DFT results

amorphous SiO2 with 4.1 Si-CH3 per nm², etch step (*O)3Si(CH3) + HF(g) + H2O(g) → (*O)3SiF + CH4(g) + H2O(g) (HF replacing CH3, with H2O as the proton's relay), at the Si that starts bonded to O at 1.61, O at 1.64, O at 1.66 and C at 1.84 Å, whose 1.84 Å bond breaks, 1.45 nm² cell
functional: HSE06-D3(BJ)//r2SCAN+rVV10
remark: may include the release of crowding strain; one patch of a glass that a learned potential made; one site of one small amorphous model
computed electronic band gap of the thin slab model at the end of the step, including surface states, with any evolved gas removed: 6.85 eV
highest occupied energy level of the slab relative to vacuum after the reaction step and removal of any gaseous product: -8.07 eV
lowest unoccupied energy level of the slab relative to vacuum after the reaction step and removal of any gaseous product: -1.22 eV